DFT results

compound & space group & case & theory & remark & result \\
\hline
bare ($\bar{1}$11) surface of monoclinic HfO$_2$ & - & C atom (in C2H6N; bonded to 3 H and N; one of 2 alike) of the adsorbed product of the step Ta(NMe2)5 → Ta(NMe2)4* + NMe2*, 0.76 nm⁻² coverage & PBEsol ΔSCF on r²SCAN+rVV10 geometries & its lab check passed, but had no case like this; the product may have lower forms & C 1s core-level binding energy (CLBE, from the surface's pre-adsorption vacuum level, aligned to one measured peak) 290.09 eV \\
a-InZnO (In:Zn = 1:5) & - & O atom (bonded to 4 Zn; 2.53 Å from the defect) at an O vacancy (charge +2; the missing O was bonded to 1 In and 2 Zn; nearest metals In at 2.1 Å, Zn at 2.3 Å, Zn at 2.4 Å, Zn at 3.1 Å and Zn at 3.1 Å) & HSE06 on r²SCAN geometries & such values missed their lab check; a learned potential made the glass & ¹⁷O C_Q -1.70 MHz \\
bare rutile TiO2(110) & - & surface O atom (bonded to H and 2 Ti; level with the adsorbate-free surface's top heavy atom) beside the adsorbed product of the step MeOH → OMe* + H* (MeOH dissociates at a bond to H), coverage 0.87 per nm² & r²SCAN on r²SCAN+rVV10 geometries & the product may have lower forms & net Bader charge of the oxygen atom in the ground state -1.26 e; QTAIM charge of O in the presence of the core hole, including the hole's charge -0.79 e \\
bare W(110) & - & surface W atom (bonded to H and 10 W, and to Si of the adsorbate; 0.1 Å above the adsorbate-free surface's top heavy atom; one of 2 alike) beside the adsorbed product of the step SiH3(NiPr2) → SiH3* + NiPr2*, coverage 0.88 per nm² & r²SCAN+rVV10 & the product may have lower forms & d(W–H) 1.81 Å; W-W bond length (min) 2.72 Å; d$_{max}$(W–W) 3.24 Å; distance from surface W to the bonded Si atom of the adsorbate 2.49 Å \\
Si & - & Cr$_{i}$–Zn$_{Si}$, charge +1, spin 3/2, about C3v symmetry, nucleus: Si with 3 Si at 2.36 Å, 1 Zn at 2.55 Å and 1 Cr at 2.61 Å, 2.61 Å from the atom with the most spin, mean of 3 alike & PBEsol on HSE06 geometries & may be spin-contaminated & Voronoi spin population of the atom -0.008 electrons \\
α-cristobalite SiO2(101) with 4.9 single silanols per nm² & - & band of the Si-O stretch of O bonded to C and Si (mixed with the symmetric Si-C stretch of CH3 bonded to Si; one mode per cell) at the reacting site after the step O-H* + SiMe3(OEt) → O-SiMe2(OEt)* + CH4, 1.6 nm² cell & DFT (PBEsol) & such values missed their lab check in r2SCAN+rVV10; the product may have lower forms & ω$_{harm}$ 720 cm^-1 \\
atomic fluorine on the stepped (211) surface of iridium & - & F coverage 1.4 atoms/nm², lowest-energy site & rev-vdW-DF2 & - & signed vertical distance of F above the clean slab's top atoms 1.61 Å; shortest d(F–Ir) 2.14 Å; q$_{Bader}$(F) -0.57 e \\
GaN & - & Va$_{N}$–Sc$_{Ga}$, charge +2, spin 1/2, about Cs symmetry, nucleus: N with 4 Ga at 1.90 to 1.98 Å, 3.73 Å from the atom with the most spin, mean of 4 alike & r²SCAN on HSE06 geometries & - & ¹⁴N NQCC 0.73 MHz; Voronoi spin population of the atom 0.035 electrons \\
amorphous 5:1:6 indium-gallium-zinc oxide & - & Zn atom (bonded to 4 O; 3.15 Å from the defect) at an O vacancy holding one H (charge -1; as H on metal; the missing O was bonded to 2 In and 2 Zn; nearest metals Zn at 1.8 Å, In at 1.9 Å, In at 1.9 Å, Zn at 2.5 Å and Zn at 3.1 Å) & r2SCAN meta-GGA & not checked against measurements; a learned potential made the glass; the structure isn't a minimum in HSE06; metals trap two of the electrons, and in HSE06 such forms are almost never as stable as charge +1; without the cell's charged background, about 0.2 eV higher per unit of positive charge; with the core hole its sign may differ & initial-state Zn 1s core-level binding energy shift relative to the Zn average in the defect-free film 0.41 eV; initial-state Zn 1s core-level shift (CLS) from the same atom's binding energy in the pristine structure 0.05 eV \\
wurtzite AlN & P63mc & interstitial Co, charge +1, 2 unpaired electrons, no free-carrier scattering, 1e20 defects/cm³, averaged over directions & r²SCAN + T-matrix and Boltzmann transport & this method missed its lab check on dopants that give free carriers; the defect's scattering is probably a little low; leaves out scattering by the defect's spin or reorientation & lattice thermal conductivity κ$_L$ at 300 K with the defect modeled as a massless force-constant perturbation 237 W/m·K \\
gas-phase ion-pair formation e⁻ + CrO2(NMe2)2 → CrO(NMe2)2⁺ + O⁻ + e⁻ & - & - & B2GP-PLYP-D3(BJ)//ωB97X-D3(BJ) & not checked against measurements; the double hybrid and the other functionals disagree & thermochemical reaction threshold ΔE(0 K) 13.04 eV \\
Ru(0001) (clean) & - & band of the skeletal bend at CH bonded to two C and Ru (mixed with the bend of CH bonded to two C and Ru; skeletal bend at Ru bonded to two C and 9 Ru; the higher in wavenumber of 2 such; one mode per cell) at the reacting site before the step C5H5* + H* → CpH (earlier: CpH dissociates at a bond to H), 1.0 nm² supercell & rev-vdW-DF2 & such values missed their lab check in r2SCAN+rVV10 & ω$_{harm}$ 754 cm^-1 \\
surface reaction cyclo[CH(SiH$_3$)CHCHCHCH]* -> cyclo[CH(SiH$_2$)CHCHCHCH]* + H* on the (110) face of tetragonal MoSi$_2$, Mo/Si-terminated & - & - & harmonic transition-state theory on rev-vdW-DF2 & this method missed its lab check on barriers; an earlier saddle may be higher & log10 of the forward rate coefficient in s⁻¹ at 200 °C 12.0; log10 of the forward rate coefficient in s⁻¹ at 300 °C 12.4; log10 of the forward rate coefficient in s⁻¹ at 400 °C 12.6; log10 of the reverse rate constant in s⁻¹ at 300 °C, per site at unit coverages 10.8; log10 of the reaction probability per incident gas molecule at 300 °C 0.0 \\
4H-SiC & P6$_3$mc & Cl$_{C}$–C$_{Si}$, 4H polytype, charge 0, Cs symmetry, atom: the defect's C, with 3 C as neighbours & r2SCAN meta-GGA & - & highest local vibrational mode (LVM) frequency with only this atom allowed to move 736 cm^-1; Einstein-oscillator wavenumber ν̃_E for one atom vibrating along its second-stiffest axis in an otherwise rigid lattice 728 cm^-1; lowest principal Einstein frequency of the atom with the rest of the lattice held fixed 514 cm^-1 \\
unmodified nickel (111) & - & ordered monolayer of the amine C6H7N (R-NH2 → RNH2*, R = phenyl), packing density 4.81 molecules/nm², 2 per supercell & BEEF-vdW on rev-vdW-DF2 geometries & not checked against measurements; uncertain by about 0.2 μB & ΔM$_{spin}$ of the FM slab upon adsorption -0.3 μB per molecule \\
pristine (10$\bar{1}$0)-oriented slab of wurtzite-phase ZnO & - & surface O atom (bonded to 3 Zn, and to Hf of the adsorbate; 0.2 Å below the adsorbate-free surface's top heavy atom; one of 2 alike) beside intact adsorbed HfCl4, 0.75 nm⁻² coverage & HSE06 ΔSCF on r²SCAN+rVV10 geometries & its lab check passed, but had no case like this & O 1s core-level binding energy (CLBE, from the surface's pre-adsorption vacuum level, aligned to one measured peak) 535.80 eV; O 1s core-level shift with respect to the substrate line 0.43 eV \\
amorphous InGaZnO4 (cooled at 3 K/ps) & - & H atom (neighbours Ga at 1.68 Å (which has 2 O), In at 1.94 Å (5 O); nearest O at 2.69 and 2.74 Å) at an O vacancy holding one H (charge 0; as H on metal; the missing O was bonded to 2 In and 1 Ga; nearest metals Ga at 1.7 Å, In at 2.0 Å, In at 2.4 Å, Ga at 3.3 Å and Zn at 3.4 Å) & LAK on r²SCAN geometries & not checked against measurements; a learned potential made the glass; it may ionize in a larger cell; this form is never the stable one in HSE06 & ¹H a$_{iso}$ 39.8 MHz; A$_{min}$(¹H) (hyperfine principal value of smallest magnitude) 33.1 MHz; ¹H A-tensor principal value (middle by absolute value) 34.0 MHz; ¹H hyperfine coupling tensor principal component (largest in magnitude) 52.2 MHz \\
alpha-Al$_2$O$_3$ & R$\bar{3}$c & point defect Ag$_{Al}$, spin magnetic moments of 1 and 0 μB in charge states -1 and -2, respectively & r2SCAN meta-GGA & such energies were too low in their lab check & E$_{em}$^vert (e⁻ capture, initial q = -1) 2.63 eV; vertical optical ionization energy, electron to the conduction band, initial charge state -2 5.34 eV; photon energy of vertical emission on hole capture at charge -2, if radiative 1.81 eV; vertical photoionization energy for hole emission from charge state -1 4.52 eV \\
uncoated TiN(100) substrate & - & ordered monolayer of the amine C4H11N (R-NH2 → RNH2*, R = butyl) & r²SCAN+rVV10 on rev-vdW-DF2 geometries & this kind of calculation missed its lab check & most favourable monolayer density in terms of energy per molecule (of 3.2, 3.74 and 4.48) 3.20 molecules/nm² \\
RuSi & Pm-3m & under a constant hydrostatic tension of 2 GPa, in shear on (110) along [001], other stresses relaxed, stress and strain counted from the hydrostatic state & r2SCAN meta-GGA & past the first instability in r2SCAN & strain normal to the shear plane at 35% shear strain 9.9 % \\
antiparallel bilayer of H-WTe2 on SnS2 in AbC BaB stacking & - & registry given bottom first, anions in caps, strained to a shared lattice constant a & HSE06 on r²SCAN+rVV10 geometries & not checked against measurements; rough, as the gap is nearly or fully closed & K-point valence band edge referenced to the upper vacuum level -5.056 eV; fraction of the VBM state localized on layer 1 from the bottom 0.00 %; fraction of the VBM state localized on layer 2 from the bottom 100 %; conduction band minimum at M relative to the top vacuum level -4.909 eV; layer 1 character of the conduction-band minimum (bottom layer = 1) 99 %; layer 2 character of the conduction-band minimum (bottom layer = 1) 1 % \\
bare ($\bar{1}$11) surface of monoclinic ZrO$_2$ & - & surface Zr atom (bonded to 6 O, and to C and F of the adsorbate; 1.3 Å below the adsorbate-free surface's top heavy atom) beside intact adsorbed hexafluorobutadiene, 0.75 nm⁻² coverage & HSE06 ΔSCF on r²SCAN+rVV10 geometries & its lab check passed, but had no case like this; its calibration, in a metal, may not carry over; at best metastable, as a reacted form is lower; less sure for a transition metal in a compound & Zr 3d5/2 core-level binding energy (CLBE, from the surface's pre-adsorption vacuum level, aligned to one measured peak) 186.47 eV \\
h-BN & P6$_3$/mmc & H$_{i}$–N$_{B}$, at the measured lattice, charge 0, spin 1/2, about Cs symmetry, nucleus: N with 2 N at 1.40 Å, part of the defect and with the most spin & HSE06 hybrid DFT & - & ¹⁴N Fermi contact hyperfine constant 42.2 MHz; nitrogen-14 anisotropic hyperfine parameter (A∥ − a)/2 40.2 MHz; ¹⁴N NQCC 4.59 MHz; electric field gradient asymmetry parameter 0.61; Voronoi spin population of the atom 0.660 electrons; net s-electron spin within the atom's projector augmented-wave sphere 0.023 electrons \\
bare Cu2O(111) & - & Si atom (in ClH2Si; bonded to 2 H and Cl, and to O of the surface) of reacted SiH2Cl2 (split into ClH2Si (on Cu and O) and Cl (on Cu)), coverage 0.81 per nm² & HSE06 ΔSCF on r²SCAN+rVV10 geometries & its lab check passed, but had no case like this; another termination may be more stable; the surface is metastable, as it has a lower form; includes a rearrangement of the slab; other products may be lower; less sure, as electrons probably drifted into a level that the hole pulls down & Si 2p3/2 core-level binding energy (CLBE, from the surface's pre-adsorption vacuum level, aligned to one measured peak) 107.55 eV \\